Simulation summary

r2SCAN on r2SCAN+rVV10 geometries predicts that a C atom (in C10H10Ni; bonded to H and 2 C, and to C of the surface) of reacted NiCp2 (turned into C11H13Ni (with CH3 from the slab, on Si)) on α-cristobalite SiO₂(101) slab terminated by 2.4 Me3SiO and 2.4 OH groups per nm² of surface (areal coverage of 0.61 per square nanometer) (remark: one of several forms of this termination; other products may be lower) has a Bader charge of C (ground state) of 0.07 e, a Bader charge of C (with the core hole, counting its charge) of -1.00 e and an adsorbate's gain of Bader electrons with the core hole (which overstates the charge transfer) of 0.61.
r2SCAN on r2SCAN+rVV10 geometries gives a C atom (in C13H17HfO; bonded to 3 H and O) of reacted Hf(MeCp)2Me(OMe) (split into C13H17HfO (on O) and CH3 (on Ru)) on 0.25 ML O(hcp)/Ru(0001)-(2×2) (areal coverage of 0.57 per square nanometer) (remark: other products may be lower) a Bader charge of C (ground state) of 0.55 e, a Bader charge of C (with the core hole, counting its charge) of -0.55 e and an adsorbate's gain of Bader electrons with the core hole (which overstates the charge transfer) of 0.34.
r2SCAN on r2SCAN+rVV10 geometries predicts that a C atom (bonded to H, O and 2 C; one of 4 alike) of intact adsorbed Ti(OiPr)4 on pristine β-Si₃N₄(0001) (areal coverage of 0.67 per square nanometer) (remark: the surface is metastable, as it has a lower form) has a Bader charge of C (ground state) of 0.51 e, a Bader charge of C (with the core hole, counting its charge) of -0.56 e, an adsorbate's gain of Bader electrons with the core hole (which overstates the charge transfer) of 0.19 and a range of the initial-state C 1s shifts over the like atoms (highest less lowest) of 0.23 eV.
r²SCAN predicts that a pair made of a Se dopant on an As site and a C dopant on an As site in ZB gallium(III) arsenide (charge 0, atom: C with 4 Ga at 2.02 to 2.06 Å, part of the defect) has a Bader charge of C (ground state) of -1.24 e.
r2SCAN on r2SCAN+rVV10 geometries gives a C atom (in C4H12N2Si; bonded to 3 H and N; one of 4 alike) of reacted SiH2(NMe2)2 (split into C4H12N2Si (on Ir) and 2 × H (on Ir)) on clean Ir(111) (areal coverage of 0.98 per square nanometer) (remark: other products may be lower) a Bader charge of C (ground state) of 0.36 e and a range of the initial-state C 1s shifts over the like atoms (highest less lowest) of 0.48 eV.
r2SCAN on r2SCAN+rVV10 geometries predicts that a C atom (bonded to H, 2 C and Ru, and to Hf of the surface; one of 2 alike) of intact adsorbed RuCp2 on bare, unpassivated (001) surface of the monoclinic polymorph of HfO₂ (areal coverage of 0.95 per square nanometer) (remark: the surface is metastable, as it has a lower form; a bond of the surface opens) has a Bader charge of C (ground state) of -0.29 e, a Bader charge of C (with the core hole, counting its charge) of -1.28 e, an adsorbate's gain of Bader electrons with the core hole (which overstates the charge transfer) of 0.11 and a range of the initial-state C 1s shifts over the like atoms (highest less lowest) of 0.07 eV.
r2SCAN on r2SCAN+rVV10 geometries predicts that a C atom (in C5H5; bonded to H and 2 C; C-C 1.41 to 1.45 Å; one of 2 alike) of the adsorbed product of the step MgCp2 → Mg(C5H5)* + C5H5* on bare (100)-oriented germanium surface with asymmetric dimers in a primitive (2×2) pattern (areal coverage of 0.78 per square nanometer) (remark: the product may have lower forms) has a Bader charge of C (ground state) of -0.19 e, a Bader charge of C (with the core hole, counting its charge) of -1.27 e, an adsorbate's gain of Bader electrons with the core hole (which overstates the charge transfer) of 0.43 and a range of the initial-state C 1s shifts over the like atoms (highest less lowest) of 0.16 eV.
r2SCAN on r2SCAN+rVV10 geometries gives a C atom (in a molecule with no bond to the surface; bonded to 2 H, C and Ga; one of 3 alike) of intact adsorbed GaEt3 on clean Si-Co-Si trilayer-terminated CoSi₂(111) (areal coverage of 0.91 per square nanometer) (remark: at best metastable, as a reacted form is lower) a Bader charge of C (ground state) of -0.31 e.
r2SCAN on r2SCAN+rVV10 geometries predicts that a C atom (bonded to 2 H, N and C) of intact adsorbed EtNH2 on OH-terminated amorphous Al₂O₃ (7.2 OH nm⁻²) (areal coverage of 0.90 per square nanometer) (remark: one small patch, and a learned potential made the glass; the surface is metastable, as it has a lower form) has a Bader charge of C (ground state) of 0.36 e, a Bader charge of C (with the core hole, counting its charge) of -0.76 e and an adsorbate's gain of Bader electrons with the core hole (which overstates the charge transfer) of 0.09.
r2SCAN on r2SCAN+rVV10 geometries gives a C atom (in C5H13O2Si; bonded to 3 H and C) of reacted Si(nPr)(OMe)3 (split into C5H13O2Si (on W) and CH3O (on W)) on bare W(110) (coverage 0.67 per nm²) (remark: other products may be lower; the hole is probably overscreened in this small cell; a charge-transfer final state, so the main line may lie higher) a Bader charge of C (with the core hole, counting its charge) of -1.11 e and an adsorbate's gain of Bader electrons with the core hole (which overstates the charge transfer) of 0.47.
r²SCAN gives a pair made of a Mg dopant on a Zr site and a C dopant on an O site in monoclinic zirconium oxide (P2₁/c) (charge -2, on the O site with 3 Zr at 2.05 to 2.16 Å, atom: C with 1 O at 1.54 Å and 3 Zr at 2.17 to 2.34 Å, part of the defect) a Bader charge of C (ground state) of -0.89 e.
r2SCAN on r2SCAN+rVV10 geometries gives a C atom (in C2H6AlO; bonded to 3 H and C) of the adsorbed product of the step O-AlEt2* + H2O → O-AlEt(OH)* + C2H6 (earlier: AlEt3 monomer binds at O-H and loses Et as C2H6) on hydroxylated hexagonal La2O3(0001), with 10.0 OH per nm² (coverage 0.83 per nm²) (remark: one of several forms of this termination; the surface is metastable, as it has a lower form; the product may have lower forms; a little less sure, as it converged slowly) a Bader charge of C (with the core hole, counting its charge) of -1.07 e and an adsorbate's gain of Bader electrons with the core hole (which overstates the charge transfer) of 0.10.
r2SCAN on r2SCAN+rVV10 geometries predicts that a C atom (in C2H5Zn; bonded to 3 H and C) of the adsorbed product of the step ZnEt2 → ZnEt* + Et* on bare (101̄0) face of AlN (areal coverage of 1.08 per square nanometer) (remark: the product may have lower forms) has a Bader charge of C (ground state) of -0.07 e, a Bader charge of C (with the core hole, counting its charge) of -1.12 e and an adsorbate's gain of Bader electrons with the core hole (which overstates the charge transfer) of 0.18.
r2SCAN on r2SCAN+rVV10 geometries gives a C atom (in C3H9Si; bonded to 3 H and Si; one of 3 alike) of reacted SiMe3Cl (split into C3H9FSi (with F from the slab, with no bond to the surface) and Cl (on Ga)) on GaN(10-10), with one F on each top Ga and one H on each top N (coverage 1.01 per nm²) (remark: other products may be lower) a Bader charge of C (ground state) of -0.76 e, a Bader charge of C (with the core hole, counting its charge) of -1.42 e, an adsorbate's gain of Bader electrons with the core hole (which overstates the charge transfer) of 0.11 and a range of the initial-state C 1s shifts over the like atoms (highest less lowest) of 0.16 eV.
r2SCAN on r2SCAN+rVV10 geometries gives a C atom (in C5H5Mg; bonded to H, 2 C and Mg; one of 5 alike) of the adsorbed product of the step N-H* + MgCp2 → N-Mg(C5H5)* + CpH on NH-terminated TiN(111) (1 ML of NH on the sites of the next N layer) (areal coverage of 1.08 per square nanometer) (remark: an idealized termination; the product may have lower forms) a Bader charge of C (ground state) of -0.18 e and a range of the initial-state C 1s shifts over the like atoms (highest less lowest) of 0.06 eV.
r2SCAN on r2SCAN+rVV10 geometries predicts that a C atom (bonded to 2 O and C, and to O of the surface) of intact adsorbed acetic acid on bare (111) slab of bixbyite-phase In₂O₃ (areal coverage of 0.56 per square nanometer) (remark: at best metastable, as a reacted form is lower) has a Bader charge of C (ground state) of 1.56 e, a Bader charge of C (with the core hole, counting its charge) of 0.40 e and an adsorbate's gain of Bader electrons with the core hole (which overstates the charge transfer) of 0.62.
r2SCAN on r2SCAN+rVV10 geometries gives a C atom (bonded to 2 H and 2 C; one of 2 alike) of intact adsorbed BuPO3H2 on hydroxylated anatase TiO₂(001) surface (4.7 terminal OH/nm²) (areal coverage of 0.78 per square nanometer) (remark: the real surface's full reconstruction is left out) a Bader charge of C (ground state) of 0.08 e, a Bader charge of C (with the core hole, counting its charge) of -1.07 e, an adsorbate's gain of Bader electrons with the core hole (which overstates the charge transfer) of 0.08 and a range of the initial-state C 1s shifts over the like atoms (highest less lowest) of 0.21 eV.
r²SCAN gives a pair made of O in an interstitial position and a Ti dopant on a Si site in 4H-silicon carbide (polytype 4H, defect charge -2, Si position with 4-fold C coordination at 1.88-1.89 Å) a Bader charge of C (one atom 3.6 Å from the defect's centre) of -2.73 e, a Bader charge of Si (one atom 3.9 Å from the defect's centre) of 2.73 e and a Bader charge of C (one atom 4.1 Å from the defect's centre) of -2.72 e.
r2SCAN on r2SCAN+rVV10 geometries predicts that a C atom (in C2H5Zn; bonded to 2 H, C and Zn) of the adsorbed product of the step ZnEt2 → ZnEt* + Et* on bare Pt(111) (coverage 0.94 per nm²) (remark: the program warned about the relaxation's electronic state; the product may have lower forms) has a Bader charge of C (ground state) of -0.25 e, a Bader charge of C (with the core hole, counting its charge) of -1.11 e and an adsorbate's gain of Bader electrons with the core hole (which overstates the charge transfer) of 0.59.
r2SCAN on r2SCAN+rVV10 geometries predicts that a C atom (in C5H13AlO; bonded to 3 H and Al; one of 2 alike) of reacted AlMe2(OiPr) (turned into C5H14AlO2 (with OH from the slab, on Si)) on Si₀.₅Ge₀.₅(100) with Si–OH and Ge–H on every dimer, alternating sides along the dimer row (areal coverage of 0.82 per square nanometer) (remark: one random arrangement of the alloy; other products may be lower) has a Bader charge of C (ground state) of -0.70 e, a Bader charge of C (with the core hole, counting its charge) of -1.34 e, an adsorbate's gain of Bader electrons with the core hole (which overstates the charge transfer) of 0.12 and a range of the initial-state C 1s shifts over the like atoms (highest less lowest) of 0.32 eV.
r2SCAN on r2SCAN+rVV10 geometries gives a C atom (in C5O5W; bonded to O and W; one of 2 alike) of reacted W(CO)6 (split into C5O5W (on Pd) and CO (on Pd)) on clean Pd(111) (areal coverage of 0.95 per square nanometer) (remark: other products may be lower) a Bader charge of C (ground state) of 0.83 e, a Bader charge of C (with the core hole, counting its charge) of 0.18 e, an adsorbate's gain of Bader electrons with the core hole (which overstates the charge transfer) of 0.94 and a range of the initial-state C 1s shifts over the like atoms (highest less lowest) of 0.21 eV.
r2SCAN on r2SCAN+rVV10 geometries predicts that a C atom (in C8H20N2Si; bonded to 3 H and C; 3.1 Å above the adsorbate-free surface's top heavy atom; one of 2 alike) of reacted SiH2(NEt2)2 (split into C8H21N2Si (on Mo) and H (on Mo)) on clean Mo(110) (areal coverage of 0.65 per square nanometer) (remark: other products may be lower) has a Bader charge of C (ground state) of -0.04 e, a Bader charge of C (with the core hole, counting its charge) of -1.13 e and an adsorbate's gain of Bader electrons with the core hole (which overstates the charge transfer) of 0.50.
r2SCAN on r2SCAN+rVV10 geometries predicts that a C atom (in C2H5; bonded to 3 H and C) of reacted GaEt3 (split into C4H10Ga (on Al) and C2H5 (on Al)) on clean Al(111) (areal coverage of 0.91 per square nanometer) (remark: other products may be lower) has a Bader charge of C (ground state) of -0.01 e, a Bader charge of C (with the core hole, counting its charge) of -1.12 e and an adsorbate's gain of Bader electrons with the core hole (which overstates the charge transfer) of 0.52.
r2SCAN on r2SCAN+rVV10 geometries predicts that a surface C atom (bonded to 3 C, and to O of the adsorbate; level with the adsorbate-free surface's top heavy atom) beside reacted atomic O (turned into OH (with H from the slab, on C)) on diamond(100)-(2×1), with one H on each dimer atom (areal coverage of 0.99 per square nanometer) (remark: other products may be lower) has a Bader charge of C (ground state) of 0.49 e and a Bader charge of C (with the core hole, counting its charge) of -0.44 e.
r2SCAN on r2SCAN+rVV10 geometries predicts that a C atom (bonded to 3 H and N; one of 8 alike) of intact adsorbed Hf(NMe2)4 on clean, distorted cubic TaN(100) surface (areal coverage of 0.65 per square nanometer) (remark: the thin slab distorts; the surface is metastable, as it has a lower form) has a Bader charge of C (ground state) of 0.46 e and a range of the initial-state C 1s shifts over the like atoms (highest less lowest) of 0.45 eV.
r2SCAN on r2SCAN+rVV10 geometries predicts that a C atom (in C4H10AlO; bonded to 3 H and Al) of the adsorbed product of the step O-H* + AlMe2(OiPr) → O-AlMe(OiPr)* + CH4 on amorphous Ta2O5 with 4.7 OH per nm² (coverage 0.79 per nm²) (remark: one small patch, and a learned potential made the glass; the surface is metastable, as it has a lower form; the product may have lower forms) has a Bader charge of C (ground state) of -0.72 e, a Bader charge of C (with the core hole, counting its charge) of -1.37 e and an adsorbate's gain of Bader electrons with the core hole (which overstates the charge transfer) of 0.10.